- rhombohedral CaAl2P2 (R-3m, No. 166): r²SCAN+rVV10 total magnetic moment per atom 0.00 μ_B/atom